Computed values

## BiCu3S3 in P212121
HSE06+D3 results
calculated energy gap: 1.49 eV
experiment: optical gap 1.4 eV (direct forbidden Tauc fit, optical absorption)